K2ZnSb4 [I-42d] was studied in DFT (PBE), where its formation energy equals -0.27 eV/atom.